r2SCAN+rVV10 predicts that the reaction Mo(NtBu)2(NMe2)2 → Mo(NtBu)2(NMe2)* + NMe2* (Mo(NtBu)2(NMe2)2 = bis(tert-butylimido)bis(dimethylamido)molybdenum) at a full inhibitor layer of aniline (bound by aniline → C6H6N* + ½ H2; 2.7 per nm²), less one molecule per cell, on clean W(110) surface (1.48 nm² supercell) (remark: not checked against measurements) has a reaction energy before product desorption, relative to the separated reactants of -1.36 eV. transition-state theory on rev-vdW-DF2//r2SCAN+rVV10 predicts that the reaction [C6H6N]* + Hf(NO3)4 → NO3* + [C6H6N]Hf(NO3)3 at a full inhibitor layer of aniline (bound by aniline + OH* → C6H6N* + H2O; 4.2 per nm²), less one molecule per cell, on a-HfO$_{2}$ slab with 6.7 surface OH per nm² (surface cell area 1.19 nm², p = 10 Pa) (remark: not checked against measurements; from a constrained structure, not a true saddle; in the adsorbed product the ligand only bridges to the surface; one patch of a glass that a learned potential made; with estimated vibrations) has a log10 of the site-normalized net reaction rate in s⁻¹ at 150 °C, with competing channels neglected of -9.6, a log10 of the site-normalized net reaction rate in s⁻¹ at 250 °C, with competing channels neglected of -8.5 and a log10 of the site-normalized net reaction rate in s⁻¹ at 350 °C, with competing channels neglected of -7.7. RPBE//r2SCAN+rVV10 gives H2O adsorbed on a full inhibitor layer of octylphosphonic acid (bound by OctPO3H2 → PC8H18O3* + ½ H2; 5.7 per nm²) on clean Ru(0001) surface (1.57 nm² supercell) (remark: r2SCAN+rVV10 missed its lab check on layers' densities and losses; includes a rearrangement of the surface) an E$_{ads}$ of the molecule (negative = bound) of -1.66 eV. transition-state theory on rev-vdW-DF2//r2SCAN+rVV10 predicts that the reaction C4H10O3P* + H2 → BuPO3H2 + H* at a full inhibitor layer of butylphosphonic acid (bound by BuPO3H2 → PC4H10O3* + ½ H2; 5.4 per nm²) on clean Co(0001) surface (surface cell area 1.47 nm², p = 10 Pa) (remark: r2SCAN+rVV10 missed its lab check on layers' densities and losses) has a decadic logarithm of the reverse reaction rate constant, k in s⁻¹, at 250 °C of 8.8 and a base-10 logarithm of the reactive sticking coefficient, 250 °C of -11.0. optB88-vdW//r2SCAN+rVV10 gives the reaction C4H12NOSi* + H2O → C4H13NOSi + OH* at a full inhibitor layer of bis(dimethylamino)dimethylsilane (bound by SiMe2(NMe2)2 + H* → SiC4H12N* + C2H7N; 2.0 per nm²) on amorphous MoO3 with 4.1 OH per nm² (a model of molybdenum's native oxide) (1.46 nm² cell) (remark: r2SCAN+rVV10 missed its lab check on layers' densities and losses; one patch of a glass that a learned potential made) a reaction energy between isolated reactants and isolated products of 1.00 eV. r2SCAN+rVV10 gives MoCl5 adsorbed on a full inhibitor layer of pinacolborane (bound by HBpin + H* → BC6H12O2* + H2; 2.7 per nm²), less one molecule per cell, on amorphous Al2O3 with 7.2 OH per nm² (1.11 nm² cell) (remark: not checked against measurements; includes a rearrangement of the surface; one patch of a glass that a learned potential made; the slab has a lower form) an E$_{ads}$ of the molecule (negative = bound) of -1.40 eV. rev-vdW-DF2//r2SCAN+rVV10 gives the reaction C3H9Si* + H2O → C3H10OSi + H* at a full inhibitor layer of (dimethylamino)trimethylsilane (bound by SiMe3(NMe2) + H* → SiC3H9* + C2H7N; 2.8 per nm²) on w-CoO(0001) with a bridging OH density of 5.7 × 10¹⁴ cm⁻² (Co native oxide model) (1.40 nm² supercell) (remark: r2SCAN+rVV10 missed its lab check on layers' densities and losses; a higher saddle may lie on the way; a lower path may exist; includes a rearrangement of the surface; the saddle covers only part of the step; this method nearly closes the oxide's gap) a surface reaction barrier starting from the adsorbed state of 1.21 eV. ωB97M-V//r2SCAN+rVV10 predicts that the reaction Ru(C5H5)* + H2 → RuH* + CpH on amorphous Ta$_{2}$O$_{5}$ (4.7 OH/nm²) after O-H* + RuCp2 → O-Ru(C$_{5}$H$_{5}$)* + CpH (1.27 nm² supercell) (remark: not checked against measurements; one patch of a glass that a learned potential made; the reference surface relaxed to a lower form; the slab has a lower form) has a reaction energy between isolated reactants and isolated products of 2.77 eV. transition-state theory on rev-vdW-DF2//r2SCAN+rVV10 predicts that the reaction Ru(EtCp)2 → C14H17Ru* + H* (by C-H scission, on the surface's metal atoms; Ru(EtCp)2 = bis(ethylcyclopentadienyl)ruthenium) at a full inhibitor layer of benzaldehyde (bound by benzaldehyde → benzaldehyde*; 2.2 per nm²) on bare TiN(100) (1.78 nm² cell, gas at 10 Pa) (remark: not checked against measurements; from a constrained structure, not a true saddle; its electronic state is in doubt; with estimated vibrations) has an activation energy for reaction out of the adsorbed state from the Arrhenius equation at 250 °C of 1.58 eV, a log10 of the first-order rate constant for reaction of the adsorbed species, in s⁻¹, at 250 °C of -1.8 and a base-10 logarithm of the reactive sticking coefficient, 250 °C of -13.7. transition-state theory on rev-vdW-DF2//r2SCAN+rVV10 predicts that tricarbonyl(1,3-cyclohexadiene)ruthenium adsorbed on a full inhibitor layer of pyridine (bound by pyridine → C5H4N* + ½ H2; 4.7 per nm²), less one molecule per cell, on clean Cu(111) surface (1.48 nm² supercell) (remark: not checked against measurements; with estimated vibrations) has a log10 of the rate constant for non-dissociative desorption in s⁻¹ at 150 °C of 12.6. RPBE//r2SCAN+rVV10 gives the reaction Ru(EtCp)(NC4H4) → Ru(NC4H4)* + EtCp* (Ru(EtCp)(NC4H4) = (ethylcyclopentadienyl)(pyrrolyl)ruthenium) on clean Pt(111) surface (1.07 nm² supercell) (remark: not checked against measurements; its electronic state is in doubt) a reaction energy before product desorption, relative to the separated reactants of 0.36 eV. transition-state theory on rev-vdW-DF2//r2SCAN+rVV10 gives the reaction MoF6 → MoF6* (between the inhibitors) at a full inhibitor layer of trimethoxy(propyl)silane (bound by Si(nPr)(OMe)3 → SiC5H13O2* + CH2O* + ½ H2; 2.0 per nm²) on bare Mo(110) (1.54 nm² cell, gas at 10 Pa) (remark: not checked against measurements; from a constrained structure, not a true saddle; other bonds change too; the top may be a constrained point on the way into the layer; with estimated vibrations) a decadic logarithm of the reverse reaction rate constant, k in s⁻¹, at 400 °C of -1.4. rev-vdW-DF2//r2SCAN+rVV10 predicts that HfCl4 adsorbed on a full inhibitor layer of (dimethylamino)dimethyl(3,3,3-trifluoropropyl)silane (bound by SiMe2(C2H4CF3)(NMe2) + H* → SiC5H10F3* + C2H7N; 2.1 per nm²), less one molecule per cell, on a-SiO$_{2}$ slab with 4.1 surface OH per nm² (1.45 nm² supercell) (remark: not checked against measurements; one patch of a glass that a learned potential made; the slab has a lower form) has an E$_{ads}$ of the molecule (negative = bound) of -0.71 eV. optB88-vdW//r2SCAN+rVV10 predicts that MoOCl4 adsorbed on Si(100)-(2×1) with one Si–OH and one Si–H per dimer and all Si–OH sites along the same edge of the row (1.18 nm² supercell) (remark: not checked against measurements; an electron probably moves on adsorption) has an E$_{ads}$ of the molecule (negative = bound) of -1.32 eV. r2SCAN+rVV10 gives the reaction SiH3Cl → SiH3* + Cl* (opening one of the surface's Si-Ge bonds) on chlorine-passivated Si$_{0.5}$Ge$_{0.5}$(100)-(2×1) surface with a single Cl on every dimer atom (1.22 nm² supercell) (remark: one random arrangement of the alloy) a d_Si-Ge (new bond, product state) of 2.40 Å and a d_Cl-Si (new bond, product state) of 2.07 Å. transition-state theory on rev-vdW-DF2//r2SCAN+rVV10 gives HfCl4 adsorbed on a full inhibitor layer of 3-hexyne (bound by hexyne + H* → C6H11*; 2.8 per nm²) on Cu2O(100) with 5.6 bridging OH per nm² (a model of copper's native oxide) (1.43 nm² cell) (remark: not checked against measurements; it binds more strongly between the inhibitors; with estimated vibrations) an Arrhenius desorption activation energy of the intact molecule at 250 °C of 0.85 eV, a log10 of the rate constant for non-dissociative desorption in s⁻¹ at 150 °C of 8.0, a log10 of the rate constant for non-dissociative desorption in s⁻¹ at 250 °C of 10.0 and a log10 of the rate constant for non-dissociative desorption in s⁻¹ at 350 °C of 11.3.